First-principles data

binary-encounter-Bethe (BEB) theory on G0W0 levels//ωB97X-D3(BJ) predicts that gaseous Mg(OH)(Me-amd) (name: (N,N'-dimethylacetamidinato)(hydroxo)magnesium) (remark: not checked against measurements) has an electron energy at the peak of the ionization cross section of 74 eV. PBEsol ΔSCF on r2SCAN+rVV10 geometries predicts that a Cl atom (bonded to Ta, and to 2 W of the surface; one of 2 alike) of intact adsorbed TaCl5 on bare W(110) surface (at a coverage of 0.88/nm²) (remark: its lab check passed, but had no case like this; partly dissociated, with a bond stretched by over 18%; at best metastable, as a reacted form is lower) has a core-level Cl 2p3/2 binding energy (from the Fermi level, calibrated to one measured line) of 199.25 eV. r2SCAN meta-GGA predicts that hexagonal AlN (P63mc) in which Sn substitutes for 1.39% of the Al (dopant concentration 6.7×10²⁰ cm⁻³) (periodic charge-neutral doping, pristine r2SCAN lattice constants, SOC not included) (remark: not checked against measurements) has a computed mean energy of the majority-spin impurity band in the gap (above the valence band edge) of 3.69 eV, a computed bottom of the majority-spin impurity band in the gap (above the valence band edge) of 3.59 eV, a computed top of the majority-spin impurity band in the gap (above the valence band edge) of 3.72 eV, a filling of the majority-spin impurity band in the gap of 100 %, a share on Sn of the majority-spin impurity band in the gap of 31 % and a share on Sn's neighbors of the majority-spin impurity band in the gap of 53 %. HSE06 on r2SCAN+rVV10 geometries gives rock salt AlN with Sr on 4.17% of the cation sites and Hf on 4.17% of the cation sites (stress-free, one quasi-random Al44Sr2Hf2N48 cell) (remark: this method missed its lab check) a computed band gap (counting any defect levels) of 4.08 eV. r2SCAN meta-GGA gives an O atom (bonded to 3 Ga; 2.56 Å from the defect) at interstitial H (charge -1; as H on metal; nearest metals Ga at 1.7 Å, Zn at 1.7 Å, Ga at 3.0 Å, Ga at 3.1 Å and Ga at 3.2 Å) in amorphous gallium-zinc oxide (5:1 Ga:Zn) (remark: such values missed their lab check; a learned potential made the glass; usually not the lowest form at this charge; includes a lasting rearrangement of the glass) a quadrupole coupling C_Q of ¹⁷O of 5.02 MHz and a field-gradient asymmetry η of 0.27. HISS gives an O vacancy near the interface of HfO2/SiO2 on Si0.5Ge0.5(001) strained to Si (0.3 Å into the Si0.5Ge0.5 from interface 1, the upper (001) face of Si0.5Ge0.5 against SiO2, total charge 0, reaction: Si-Si + H2O → Si-OH + H-Si) (remark: one path at one site in one model; the molecule starts bonded to another atom; not checked against measurements) a forward barrier of 3.53 eV and a reaction energy (final less initial state) of 1.68 eV. rev-vdW-DF2 predicts that the reaction Co(acac)2(g) + 2 SiH2Cl2(g) → CoSi2(s) + 2 CH3CCH(g) + 2 HCHO(g) + 2 CO(g) + H2(g) + 4 HCl(g) (acac: acetylacetonate) (remark: this method missed its lab check, putting depositions too far uphill) has an electronic reaction energy of 9.85 eV, a reaction free energy with each gas at 1 bar (200 °C) of 3.36 eV, a reaction free energy with each gas at 1 bar (300 °C) of 2.17 eV and a reaction free energy with each gas at 1 bar (400 °C) of 0.99 eV. PBEsol on r2SCAN geometries predicts that Pd replacing Sc in ScAl [Pm$\bar{3}$m] (element-rich limits at μ$_{i}$ = μ$_{i}$(pure element) or where a vacancy formation energy reaches zero, other compounds neglected) (remark: not checked against measurements; may not be converged with the cell's size) has a solution energy (Sc-rich, Pd from bulk Pd) of -0.48 eV and a solution energy (Al-rich, Pd from bulk Pd) of -1.42 eV. r2SCAN meta-GGA gives an O atom (bonded to 4 In; 2.56 Å from the defect) at interstitial H (charge -1; as H on metal; nearest metals In at 1.8 Å, In at 1.9 Å, Zn at 2.9 Å, In at 3.0 Å and In at 3.2 Å) in amorphous In-Zn oxide (In:Zn = 2:1) (remark: not checked against measurements; a learned potential made the glass; usually not the lowest form at this charge; without the cell's charged background, about 0.2 eV higher per unit of positive charge; with the core hole its sign may differ) an initial-state O 1s binding-energy shift (relative to its element's mean in the defect-free film) of 0.01 eV and an initial-state O 1s binding-energy shift (relative to the same atom without the defect) of -0.01 eV. optB88-vdW//rev-vdW-DF2 gives the decomposition of chemisorbed or physisorbed RuF$_{2}$ to surface-bound RuF and F on Al/Ru-terminated RuAl(110) (remark: this method puts whole depositions too far uphill) a reaction energy (each species adsorbed separately) of -0.09 eV. rev-vdW-DF2 gives the band of the wag of CH2 bonded to C and Ru (the lower in wavenumber of 2 such; one mode per cell) at the reacting site after the step Ru(dmbd)(CO)3 → Ru(dmbd)(CO)2* + CO* (dmbd = 2,3-dimethylbutadiene) on pristine Mo(110) (cell area 1.1 nm²) (remark: not checked against measurements; the product may have lower forms) an infrared intensity (per cell, field normal to the surface) of 0.0 km/mol. HSE06 hybrid DFT gives the complex formed by the H interstitial and Hf replacing Al in theta-alumina (charge +1, spin 1/2, on the Al site with 6 O at a mean 1.93 Å, about Cs symmetry, nucleus: Al with 6 O at 1.88 to 2.00 Å, 4.75 Å from the atom with the most spin) (remark: this charge is never the stable one) a quadrupole coupling eQVzz/h of ²⁷Al of 3.58 MHz, a field-gradient asymmetry η of 0.18, a net spin on the atom (in its Voronoi cell) of 0.005 electrons, a net s spin on the atom (in its PAW sphere) of 0.002 electrons, a net p spin on the atom (in its PAW sphere) of 0.002 electrons and a net d spin on the atom (in its PAW sphere) of 0.001 electrons.